Computed values

Crystal; Case; Theory; Remark; Result
In-doped Si3Ge (P-4m2, 1.5×10²¹ cm⁻³, 12.5% of Ge sites substituted); periodically doped ordered alloy, neutral impurities, r2SCAN cell parameters from before doping, excluding SOC; TASK on r2SCAN geometries; not checked against measurements; theoretical band gap of the undoped host 0.756 eV
SnO2 (tetragonal, P42/mnm) with 4.17% W occupancy of the Sn site (1.1×10²¹ cm⁻³); regularly spaced neutral dopants, constrained to the pristine r2SCAN cell, no SO coupling; TASK on r2SCAN geometries; not checked against measurements; theoretical band gap of the undoped host 2.653 eV
3C-SiC (space group F-43m) doped with 3.0×10²¹ cm⁻³ N occupying 6.25% of the Si sites; periodic doping, neutral charge state, lattice vectors held at pristine r2SCAN values, 3m symmetry at the dopant, SOC off; HSE06 on r2SCAN geometries; not checked against measurements; "theoretical band gap of the undoped host 2.223 eV; theoretical gap between the doped cell's filled and empty bands (at the sampled k-points) 1.112 eV"
Sr-doped ZnO (P63mc, 6.25% of Zn sites substituted, 2.6×10²¹ cm⁻³); regularly spaced neutral dopants, constrained to the pristine r2SCAN cell, no SO coupling; LAK on r2SCAN geometries; not checked against measurements; "theoretical band gap of the undoped host 1.464 eV; theoretical gap between the doped cell's filled and empty bands (at the sampled k-points) 1.570 eV"
3C-SiC (space group F-43m) doped with 1.5×10²¹ cm⁻³ In occupying 3.12% of the Si sites; regularly spaced neutral dopants, constrained to the pristine r2SCAN cell, no SO coupling; LAK on r2SCAN geometries; not checked against measurements; theoretical band gap of the undoped host 2.134 eV
SnO2 (P42/mnm) with Nb on 2.08% of the Sn sites (5.7×10²⁰ cm⁻³); periodic array of neutral dopants, at the undoped r2SCAN lattice, no spin-orbit coupling; DFT-r2SCAN; not checked against measurements; theoretical band gap of the undoped host 1.787 eV
ZnO (space group P63mc) with 2.08% Sb occupancy of the Zn sites (8.8×10²⁰ Sb atoms per cm³); periodic doping, neutral charge state, lattice vectors held at pristine r2SCAN values, 3m symmetry at the dopant, SOC off; LAK on r2SCAN geometries; not checked against measurements; theoretical band gap of the undoped host 1.462 eV
In2O3 (cubic, Ia-3) with 6.25% Sb occupancy of the In sublattice (1.9×10²¹ cm⁻³); periodic supercell, dopant charge state q = 0, site next to 6 O, undoped r2SCAN cell parameters, SOC not included; HSE06 on r2SCAN geometries; not checked against measurements; "theoretical band gap of the undoped host 2.587 eV; theoretical gap between the doped cell's filled and empty bands (at the sampled k-points) 1.367 eV"
2H-MoTe2 (P63/mmc) with Ta on 3.12% of the Mo sites (4.1×10²⁰ cm⁻³); bulk layered crystal, periodic array of neutral dopants, at the undoped r2SCAN+rVV10 lattice, no spin-orbit coupling; r2SCAN on r2SCAN+rVV10 geometries; not checked against measurements; theoretical band gap of the undoped host 0.878 eV
beta-Ga2O3 (C2/m) containing 3.2×10²¹ germanium atoms per cubic centimeter in place of 8.33% of its gallium atoms; periodic supercell, dopant charge state q = 0, site next to 4 O, undoped r2SCAN cell parameters, site point group m, SOC not included; LAK on r2SCAN geometries; not checked against measurements; theoretical band gap of the undoped host 3.246 eV
P42/mnm phase of SnO2 in which chlorine substitutes for 1.56% of the oxygen atoms (8.6×10²⁰ dopants per cm³); periodic neutral dopants on C_2v sites, pristine r2SCAN cell, no SOC; HSE06 on r2SCAN geometries; not checked against measurements; theoretical band gap of the undoped host 2.827 eV
SiGe:Al (F-43m, N_Al = 7.3×10²⁰ cm⁻³, 3.12% of Si sites); periodically doped ordered alloy, neutral impurities, r2SCAN cell parameters from before doping, excluding SOC; DFT-r2SCAN; not checked against measurements; theoretical band gap of the undoped host 0.774 eV
hexagonal 2H-MoSe2 (P63/mmc) with Se sites 2.08% occupied by As (6.7×10²⁰ dopants/cm³); layered bulk crystal, periodic neutral dopants, pristine r2SCAN+rVV10 cell, no SOC; LAK on r2SCAN+rVV10 geometries; not checked against measurements; theoretical band gap of the undoped host 1.062 eV
SiGe (F-43m) with N on 1.56% of the Ge sites (3.7×10²⁰ cm⁻³); ordered alloy, periodic array of neutral dopants, at the undoped r2SCAN lattice, site symmetry 3m, no spin-orbit coupling; TASK on r2SCAN geometries; not checked against measurements; "theoretical band gap of the undoped host 1.106 eV; theoretical gap between the doped cell's filled and empty bands (at the sampled k-points) 0.559 eV"
R3m InGaZnO4 with Zr substituted for 6.25% of the Zn atoms (7.7×10²⁰ cm⁻³); periodically doped crystal, Ga and Zn segregated by layer, neutral dopants, cell held at the pristine r2SCAN size and shape, no spin-orbit interaction; TASK on r2SCAN geometries; not checked against measurements; theoretical band gap of the undoped host 2.672 eV
0.463 at.% Bi-substituted Ge (Fd-3m, impurity density 2.0×10²⁰ cm⁻³); neutral dopants in a periodic supercell, undoped r2SCAN lattice parameters, without SOC, CBM taken at L; DFT-r2SCAN; "not checked against measurements; the band edge that is followed isn't the host's outermost in this method"; theoretical band gap of the undoped host 0.448 eV
As-doped Si (Fd-3m, 3.12 at.% substitutional As, 1.5×10²¹ cm⁻³); regularly spaced neutral dopants, constrained to the pristine r2SCAN cell, no SO coupling; TASK on r2SCAN geometries; not checked against measurements; theoretical band gap of the undoped host 1.024 eV
InAs:Mg (F-43m, N_Mg = 5.6×10²⁰ cm⁻³, 3.12% of In sites); periodic dopant array, charge state q = 0, cell fixed to the undoped r2SCAN+rVV10 lattice, no SOC; TASK on r2SCAN geometries; not checked against measurements; theoretical band gap of the undoped host 0.654 eV
Te-doped GaN (P63mc, 6.25% of N sites substituted, 2.7×10²¹ cm⁻³); regularly spaced neutral dopants, constrained to the pristine r2SCAN cell, no SO coupling; HSE06 on r2SCAN geometries; not checked against measurements; theoretical band gap of the undoped host 3.199 eV
monoclinic β-Ga2O3 (C2/m) with 1.67% of the O atoms replaced by H (9.5×10²⁰ cm⁻³); ordered array of neutral impurities, 3 nearest-neighbor Ga of which 1 tetrahedral, pure host's r2SCAN lattice, local symmetry C_s, spin-orbit coupling neglected; DFT-r2SCAN; not checked against measurements; theoretical band gap of the undoped host 2.964 eV
hexagonal 2H-WS2 (P63/mmc) with W sites 2% occupied by Ta (3.7×10²⁰ dopants/cm³); layered bulk crystal, periodic neutral dopants, pristine r2SCAN+rVV10 cell, no SOC; r2SCAN on r2SCAN+rVV10 geometries; not checked against measurements; theoretical band gap of the undoped host 1.149 eV
SiGe:Al (F-43m, N_Al = 8.7×10²⁰ cm⁻³, 3.7% of Si sites); periodically doped ordered alloy, neutral impurities, r2SCAN cell parameters from before doping, excluding SOC; TASK on r2SCAN geometries; not checked against measurements; theoretical band gap of the undoped host 1.105 eV
antimony-doped 4H-SiC (P6_3mc) containing 3.0×10²¹ cm⁻³ of substitutional Sb_Si (6.25% of that sublattice); periodic supercell, dopant charge state q = 0, k site next to 4 C, undoped r2SCAN cell parameters, site point group 3m, SOC not included; LAK on r2SCAN geometries; not checked against measurements; theoretical band gap of the undoped host 3.008 eV
phosphorus-doped 2H-MoS2 (P63/mmc) at a doping concentration of 2.3×10²¹ cm⁻³ (6.25% of S sites); layered bulk crystal, periodic neutral dopants, pristine r2SCAN+rVV10 cell, no SOC; LAK on r2SCAN+rVV10 geometries; not checked against measurements; theoretical band gap of the undoped host 1.080 eV